According to r²SCAN+U, Tl2Pb2Cu2GeSiO8 (space group P-1, No. 2) has a bulk modulus of 19 GPa.